Computed values

CaCoNiP2 in I-4m2 | PBEsol | volume 13.7 Å³/atom
TaTiBa2O6 in No. 123, -2% biaxial strain in the (110) plane | PBEsol | a-axis lattice constant 5.696 Å | c-axis length 3.964 Å | ρ_calc 7.745 g/cm3 | avg. NN distance rNN 2.153 Å | shortest O–X distance (X in the first shell) 1.977 Å | longest O bond length in the first coordination shell 2.068 Å